Calculated properties

Within hybrid DFT (HSE06), BiAgGe2O6 (#15) is found to have a computed Eg of 3.79 eV.

Within hybrid DFT (HSE06), Ba2AcNbO6 (R-3) is found to have a computed Eg of 4.73 eV.

TlMnBr2F (P4/mmm) was studied in r2SCAN+U+rVV10, where its computed Eg equals 2.47 eV.

Within hybrid DFT (HSE06), Co3YBa4O12 (#8) is found to have a computed Eg of 1.64 eV.